compound	symmetry	method	remark	max. atomic moment [Bohr magnetons]	spontaneous magnetization [T]	E(lowest non-FM order) − E(FM) [meV per magnetic atom]
Ni₃Na₅O₈	C2/m	DFT-r2SCAN	the magnetic order is undecided	0.87	0.07	0.0